[r2SCAN on r2SCAN+rVV10 geometries] free-standing rutile (P42/mnm) TiO2(101) slab with 6 cation layers, 2×1 cell, with 1 × (O replaced by 2 F) on each face per 50 Å² cell (remark: not checked against measurements; these methods wrongly put other TiO2 phases below rutile): energy relative to the bulk rutile (P42/mnm) phase and free HF and H2O at 0 K = 144.9 meV per cation